First-principles data

FeSi-type CrGe; PBEsol+DMFT; maximum long-time d-shell magnetic moment in the paramagnetic phase 0.907 μB; largest unscreened (instantaneous) d-shell local moment 2.196 μB; quasiparticle mass renormalization 1.967
Ta2VWN4 in P3m1; PBEsol+DMFT; maximum long-time d-shell magnetic moment in the paramagnetic phase 0.096 μB; largest unscreened (instantaneous) d-shell local moment 1.688 μB; quasiparticle mass renormalization 1.061
Co3PtCu4 in P2/m, +1.6% biaxial strain in the (001) plane; PBEsol+DMFT; maximum long-time d-shell magnetic moment in the paramagnetic phase 1.291 μB; largest unscreened (instantaneous) d-shell local moment 1.762 μB; quasiparticle mass renormalization 3.948
In₂TiZn in No. 123; PBEsol+DMFT; maximum long-time d-shell magnetic moment in the paramagnetic phase 0.160 μB; largest unscreened (instantaneous) d-shell local moment 1.704 μB; quasiparticle mass renormalization 1.187
CoPS in P21/c; PBEsol+DMFT; maximum long-time d-shell magnetic moment in the paramagnetic phase 0.004 μB; largest unscreened (instantaneous) d-shell local moment 1.300 μB
triple perovskite Ba₃CoNb₂O₉; PBEsol+DMFT; maximum long-time d-shell magnetic moment in the paramagnetic phase 2.850 μB; largest unscreened (instantaneous) d-shell local moment 2.883 μB
AlO₃Ti in No. 148; PBEsol+DMFT; maximum long-time d-shell magnetic moment in the paramagnetic phase 0.634 μB; largest unscreened (instantaneous) d-shell local moment 1.360 μB; quasiparticle mass renormalization 2.183
Mg₂O₃V in No. 71; PBEsol+DMFT; maximum long-time d-shell magnetic moment in the paramagnetic phase 2.905 μB; largest unscreened (instantaneous) d-shell local moment 2.982 μB
CGaRh₃ in No. 221; PBEsol+DMFT; maximum long-time d-shell magnetic moment in the paramagnetic phase 0.037 μB; largest unscreened (instantaneous) d-shell local moment 1.261 μB; quasiparticle mass renormalization 1.152
CrN₄TiV₂ in No. 65; PBEsol+DMFT; maximum long-time d-shell magnetic moment in the paramagnetic phase 1.814 μB; largest unscreened (instantaneous) d-shell local moment 2.426 μB
CoLiSiZr in No. 216; PBEsol+DMFT; maximum long-time d-shell magnetic moment in the paramagnetic phase 0.031 μB; largest unscreened (instantaneous) d-shell local moment 1.386 μB
CrMn₈Ti₆V in No. 139; PBEsol+DMFT; maximum long-time d-shell magnetic moment in the paramagnetic phase 0.363 μB; largest unscreened (instantaneous) d-shell local moment 1.985 μB; quasiparticle mass renormalization 1.351
AgF₄Ni in No. 12, lattice fixed to that of PdAgF₄; PBEsol+DMFT; maximum long-time d-shell magnetic moment in the paramagnetic phase 1.861 μB; largest unscreened (instantaneous) d-shell local moment 1.900 μB
FeNiPd₂ in No. 10; PBEsol+DMFT; maximum long-time d-shell magnetic moment in the paramagnetic phase 2.841 μB; largest unscreened (instantaneous) d-shell local moment 2.969 μB
CuMnS2 in P63/mmc; PBEsol+DMFT; maximum long-time d-shell magnetic moment in the paramagnetic phase 3.007 μB; largest unscreened (instantaneous) d-shell local moment 3.309 μB
MgMoMn2B4 in Pmmm; PBEsol+DMFT; maximum long-time d-shell magnetic moment in the paramagnetic phase 0.737 μB; largest unscreened (instantaneous) d-shell local moment 2.039 μB; quasiparticle mass renormalization 1.756
Fe₄MoTa in No. 164; PBEsol+DMFT; maximum long-time d-shell magnetic moment in the paramagnetic phase 0.512 μB; largest unscreened (instantaneous) d-shell local moment 1.866 μB; quasiparticle mass renormalization 1.562
Zr2NbSi2 in P4/mbm, -2.4% uniaxial strain along [110]; PBEsol+DMFT; maximum long-time d-shell magnetic moment in the paramagnetic phase 0.054 μB; largest unscreened (instantaneous) d-shell local moment 1.743 μB; quasiparticle mass renormalization 1.053
Co₈Fe₄GeSi₃ in No. 221; PBEsol+DMFT; maximum long-time d-shell magnetic moment in the paramagnetic phase 2.537 μB; largest unscreened (instantaneous) d-shell local moment 2.736 μB
W2VS4Te2 in P3m1; PBEsol+DMFT; maximum long-time d-shell magnetic moment in the paramagnetic phase 0.792 μB; largest unscreened (instantaneous) d-shell local moment 2.041 μB; quasiparticle mass renormalization 1.616
CoPbRh₂ in No. 139, [001]–[100] shear strain: +1.5%; PBEsol+DMFT; maximum long-time d-shell magnetic moment in the paramagnetic phase 1.836 μB; largest unscreened (instantaneous) d-shell local moment 1.977 μB
Co₅MoPtTa in No. 38; PBEsol+DMFT; maximum long-time d-shell magnetic moment in the paramagnetic phase 0.303 μB; largest unscreened (instantaneous) d-shell local moment 1.776 μB; quasiparticle mass renormalization 1.550
B₂Cr in No. 166, (101̄0) in-plane biaxial strain of +2.4%; PBEsol+DMFT; maximum long-time d-shell magnetic moment in the paramagnetic phase 0.190 μB; largest unscreened (instantaneous) d-shell local moment 1.887 μB; quasiparticle mass renormalization 1.237
Nb₂ReSe₈W in No. 187; PBEsol+DMFT; maximum long-time d-shell magnetic moment in the paramagnetic phase 0.250 μB; largest unscreened (instantaneous) d-shell local moment 1.712 μB; quasiparticle mass renormalization 1.110
CrSb₂Zr₆ in No. 189, ε_[11̄00] = -1.5%, uniaxial; PBEsol+DMFT; maximum long-time d-shell magnetic moment in the paramagnetic phase 0.474 μB; largest unscreened (instantaneous) d-shell local moment 2.091 μB; quasiparticle mass renormalization 1.088
Ti₂W₇ in No. 164, ε_[11̄00] = +1.2%, uniaxial; PBEsol+DMFT; maximum long-time d-shell magnetic moment in the paramagnetic phase 0.095 μB; largest unscreened (instantaneous) d-shell local moment 1.587 μB; quasiparticle mass renormalization 1.040
alpha-NiMoO4 in C2/m, +0.8% biaxial strain in the (001) plane; PBEsol+DMFT; maximum long-time d-shell magnetic moment in the paramagnetic phase 1.847 μB; largest unscreened (instantaneous) d-shell local moment 1.897 μB
MgMnSe2 in P-4m2, at 6 GPa; PBEsol+DMFT; maximum long-time d-shell magnetic moment in the paramagnetic phase 4.758 μB; largest unscreened (instantaneous) d-shell local moment 4.783 μB
TaMoWReSe8 in Pmm2; PBEsol+DMFT; maximum long-time d-shell magnetic moment in the paramagnetic phase 0.110 μB; largest unscreened (instantaneous) d-shell local moment 1.764 μB; quasiparticle mass renormalization 1.020
NbCoNiAl in F-43m, -0.5% biaxial strain in the (001) plane; PBEsol+DMFT; maximum long-time d-shell magnetic moment in the paramagnetic phase 0.430 μB; largest unscreened (instantaneous) d-shell local moment 1.716 μB; quasiparticle mass renormalization 1.520
CoPd₃ in No. 129; PBEsol+DMFT; maximum long-time d-shell magnetic moment in the paramagnetic phase 1.518 μB; largest unscreened (instantaneous) d-shell local moment 1.899 μB; quasiparticle mass renormalization 2.957
CrGaIrRu in No. 160, ε_[11̄00] = +1%, uniaxial; PBEsol+DMFT; maximum long-time d-shell magnetic moment in the paramagnetic phase 2.481 μB; largest unscreened (instantaneous) d-shell local moment 2.900 μB